Calculated properties

amorphous GaZnO_x (Ga/Zn = 5/1), Ga atom (neighbours O at 1.82, 1.86 and 1.88 Å; nearest metal Ga at 2.67 Å; 2.57 Å from the defect) with the most spin in its sphere at an O vacancy holding one H (charge 0; as H on metal; the missing O was bonded to 2 Ga and 1 Zn; nearest metals Ga at 1.8 Å, Zn at 2.0 Å, Ga at 2.2 Å, Ga at 2.6 Å and Ga at 2.8 Å) | LAK on r²SCAN geometries (remark: a learned potential made the glass; it may ionize in a larger cell; this form is never the stable one in HSE06) | atomic s spin population ρs in the PAW sphere 0.091 electrons | p component of the local spin magnetization in the PAW sphere 0.086 electrons | l = 2 spin population in the atom's PAW augmentation sphere 0.015 electrons
amorphous GaZnO_x (Ga/Zn = 2/1), Zn atom (neighbours O at 1.96, 1.98, 1.98, 2.02 and 2.36 Å; nearest metal Ga at 3.07 Å; 2.06 Å from the defect) at an O vacancy with one H 3.6 Å away (charge 0; as H on metal; the missing O was bonded to 2 Ga and 1 Zn; the metals nearest to the vacant site are Ga at 1.6 Å, Ga at 1.8 Å, Zn at 2.1 Å, Ga at 3.2 Å and Ga at 3.3 Å) | HSE06 on r²SCAN geometries (remark: a learned potential made the glass; this form is never the stable one in HSE06) | atomic s spin population ρs in the PAW sphere -0.001 electrons | p component of the local spin magnetization in the PAW sphere -0.001 electrons | l = 2 spin population in the atom's PAW augmentation sphere 0.001 electrons
amorphous In-Ga oxide (In:Ga = 1:1), In atom (neighbours O at 2.10, 2.12, 2.18, 2.24, 2.26 and 2.44 Å; nearest metal Ga at 3.06 Å; 4.8 Å from the defect) at an O vacancy with one H 3.2 Å away (charge 0; as H on metal; the missing O was bonded to 1 In and 2 Ga; the metals nearest to the vacant site are In at 1.6 Å, Ga at 2.0 Å, Ga at 2.7 Å, Ga at 3.5 Å and In at 3.7 Å) | r²SCAN (remark: a learned potential made the glass; this form is never the stable one in HSE06) | atomic s spin population ρs in the PAW sphere 0.002 electrons | p component of the local spin magnetization in the PAW sphere 0.001 electrons | l = 2 spin population in the atom's PAW augmentation sphere 0.001 electrons
amorphous oxide with a metal composition of In:Ga:Zn = 1:4:1, Ga atom (neighbours O at 1.78, 1.84 and 1.95 Å; nearest metal Zn at 2.56 Å; 1.5 Å from the defect) with the most spin in its sphere at an O vacancy with one H 3.7 Å away (charge 0; as H on metal; the missing O was bonded to 3 Ga; the metals nearest to the vacant site are Ga at 1.5 Å, Zn at 2.1 Å, Ga at 2.6 Å, Ga at 3.1 Å and In at 4.0 Å) | HSE06 on r²SCAN geometries (remark: a learned potential made the glass; this form is never the stable one in HSE06) | atomic s spin population ρs in the PAW sphere 0.069 electrons | p component of the local spin magnetization in the PAW sphere 0.105 electrons | l = 2 spin population in the atom's PAW augmentation sphere 0.020 electrons
amorphous InGaZnO4 with a low mass density of 4.75 g cm⁻³, Zn atom (neighbours O at 1.90, 2.03 and 2.20 Å; H at 1.68 Å; nearest metal Zn at 2.68 Å; 1.68 Å from the defect) at an O vacancy holding one H (charge 0; as H on metal; the missing O was bonded to 2 In and 1 Zn; nearest metals In at 2.1 Å, Zn at 2.2 Å, In at 2.4 Å, Ga at 3.1 Å and Ga at 3.8 Å) | r²SCAN (remark: a learned potential made the glass; it may ionize in a larger cell; this form is never the stable one in HSE06) | atomic s spin population ρs in the PAW sphere 0.006 electrons | p component of the local spin magnetization in the PAW sphere 0.005 electrons | l = 2 spin population in the atom's PAW augmentation sphere 0.004 electrons
amorphous oxide with a metal composition of In:Ga:Zn = 1:2:1, O atom (neighbours Ga at 1.93 Å (which has 4 O), Ga at 1.97 Å (4 O), In at 2.34 Å (5 O), In at 2.36 Å (6 O); 3.12 Å from the defect) at an O vacancy holding one H (charge 0; as H on metal; the missing O was bonded to 1 In, 1 Ga and 1 Zn; nearest metals Zn at 1.7 Å, Ga at 2.0 Å, In at 2.6 Å, Ga at 3.1 Å and Ga at 3.3 Å) | HSE06 on r²SCAN geometries (remark: a learned potential made the glass; it may ionize in a larger cell; this form is never the stable one in HSE06) | atomic s spin population ρs in the PAW sphere 0.006 electrons | p component of the local spin magnetization in the PAW sphere 0.038 electrons
amorphous oxide with a metal composition of In:Ga:Zn = 1:1:2, Ga atom (neighbours O at 1.82, 1.85 and 1.86 Å; nearest metal Ga at 3.04 Å; 1.89 Å from the defect) with the most spin in its sphere at an O vacancy with one H 2.2 Å away (charge 0; as H on metal; the missing O was bonded to 2 Ga and 1 Zn; the metals nearest to the vacant site are Ga at 1.9 Å, Zn at 2.5 Å, Ga at 2.7 Å, Zn at 3.1 Å and Zn at 3.2 Å) | r²SCAN (remark: a learned potential made the glass; this form is never the stable one in HSE06) | atomic s spin population ρs in the PAW sphere 0.108 electrons | p component of the local spin magnetization in the PAW sphere 0.115 electrons | l = 2 spin population in the atom's PAW augmentation sphere 0.004 electrons
amorphous InGaO_x (In/Ga = 1/5), O atom (neighbours Ga at 1.85 Å (which has 4 O), Ga at 1.93 Å (5 O), Ga at 1.99 Å (4 O); 2.76 Å from the defect) at an O vacancy holding one H (charge 0; as H on metal; the missing O was bonded to 3 Ga; nearest metals Ga at 1.8 Å, Ga at 2.1 Å, Ga at 2.1 Å, In at 3.2 Å and Ga at 3.4 Å) | HSE06 on r²SCAN geometries (remark: a learned potential made the glass; it may ionize in a larger cell; this form is never the stable one in HSE06) | atomic s spin population ρs in the PAW sphere 0.009 electrons | p component of the local spin magnetization in the PAW sphere 0.027 electrons
amorphous In2O3 (a-In2O3), H atom (neighbours In at 1.92 Å (which has 5 O), In at 2.11 Å (5 O); nearest O at 2.65 and 2.67 Å) at an O vacancy holding one H (charge 0; as H on metal; the missing O was bonded to 4 In; nearest metals In at 2.4 Å, In at 2.5 Å, In at 2.5 Å, In at 2.5 Å and In at 2.6 Å) | r²SCAN (remark: a learned potential made the glass; it may ionize in a larger cell; this form is never the stable one in HSE06) | atomic s spin population ρs in the PAW sphere 0.023 electrons
amorphous oxide with a metal composition of In:Ga:Zn = 5:1:6, O atom (neighbours Ga at 1.87 Å (which has 3 O), Zn at 1.92 Å (4 O), Zn at 2.04 Å (5 O), In at 2.43 Å (6 O); 2.78 Å from the defect) at an O vacancy holding one H (charge 0; as H on metal; the missing O was bonded to 1 In, 1 Ga and 1 Zn; nearest metals Zn at 1.7 Å, Ga at 1.8 Å, In at 2.3 Å, Zn at 3.4 Å and Zn at 3.5 Å) | r²SCAN (remark: a learned potential made the glass; it may ionize in a larger cell; this form is never the stable one in HSE06) | atomic s spin population ρs in the PAW sphere 0.004 electrons | p component of the local spin magnetization in the PAW sphere 0.053 electrons
amorphous In-Ga oxide (In:Ga = 1:2), Ga atom (neighbours O at 1.87, 1.94, 1.99, 2.02 and 2.07 Å; nearest metal Ga at 2.86 Å; 1.95 Å from the defect) at an O vacancy with one H 2.5 Å away (charge 0; as H on metal; the missing O was bonded to 1 In and 3 Ga; the metals nearest to the vacant site are Ga at 1.8 Å, Ga at 2.0 Å, Ga at 2.3 Å, In at 2.6 Å and Ga at 3.2 Å) | r²SCAN (remark: a learned potential made the glass; this form is never the stable one in HSE06) | atomic s spin population ρs in the PAW sphere 0.012 electrons | p component of the local spin magnetization in the PAW sphere 0.016 electrons | l = 2 spin population in the atom's PAW augmentation sphere 0.008 electrons
amorphous oxide with a metal composition of In:Ga:Zn = 3:1:1, O atom (neighbours Ga at 1.85 Å (which has 3 O), Ga at 1.89 Å (4 O), In at 2.24 Å (4 O); 2.6 Å from the defect) at an O vacancy with one H 3.0 Å away (charge 0; as H on metal; the missing O was bonded to 2 In, 1 Ga and 1 Zn; the metals nearest to the vacant site are In at 2.0 Å, In at 2.1 Å, In at 2.5 Å, Zn at 2.6 Å and Ga at 3.2 Å) | LAK on r²SCAN geometries (remark: a learned potential made the glass; this form is never the stable one in HSE06) | atomic s spin population ρs in the PAW sphere 0.006 electrons | p component of the local spin magnetization in the PAW sphere 0.047 electrons
amorphous oxide with a metal composition of In:Ga:Zn = 1:3:6, O atom (neighbours Ga at 1.91 Å (which has 3 O), Zn at 1.93 Å (4 O), Zn at 2.00 Å (4 O), Zn at 2.00 Å (4 O); 3.81 Å from the defect) at an O vacancy holding one H (charge 0; as H on metal; the missing O was bonded to 1 In, 1 Ga and 1 Zn; nearest metals Ga at 2.1 Å, Zn at 2.2 Å, In at 2.2 Å, Zn at 3.3 Å and Zn at 3.5 Å) | r²SCAN (remark: a learned potential made the glass; it may ionize in a larger cell; this form is never the stable one in HSE06) | atomic s spin population ρs in the PAW sphere 0.008 electrons | p component of the local spin magnetization in the PAW sphere 0.044 electrons
amorphous oxide with a metal composition of In:Ga:Zn = 2:1:1, In atom (neighbours O at 2.02, 2.07, 2.08 and 2.27 Å; H at 2.44 Å; nearest metal Zn at 2.97 Å; 2.26 Å from the defect) at an O vacancy with one H 2.0 Å away (charge 0; as H on metal; the missing O was bonded to 1 In, 1 Ga and 1 Zn; the metals nearest to the vacant site are Ga at 1.7 Å, In at 2.3 Å, Zn at 2.6 Å, Zn at 2.9 Å and Ga at 3.4 Å) | r²SCAN (remark: a learned potential made the glass; this form is never the stable one in HSE06) | atomic s spin population ρs in the PAW sphere 0.003 electrons | p component of the local spin magnetization in the PAW sphere 0.012 electrons | l = 2 spin population in the atom's PAW augmentation sphere 0.009 electrons
amorphous In-Ga-Zn oxide (In:Ga:Zn = 5:1:3), In atom (neighbours O at 2.07, 2.08, 2.20 and 2.23 Å; nearest metal Zn at 3.19 Å; 2.08 Å from the defect) with the most spin in its sphere at an O vacancy holding one H (charge 0; as H on metal; the missing O was bonded to 2 In and 2 Zn; nearest metals Zn at 2.0 Å, In at 2.1 Å, In at 2.1 Å, Zn at 3.2 Å and Zn at 3.5 Å) | r²SCAN (remark: a learned potential made the glass; it may ionize in a larger cell; this form is never the stable one in HSE06) | atomic s spin population ρs in the PAW sphere 0.106 electrons | p component of the local spin magnetization in the PAW sphere 0.073 electrons | l = 2 spin population in the atom's PAW augmentation sphere 0.002 electrons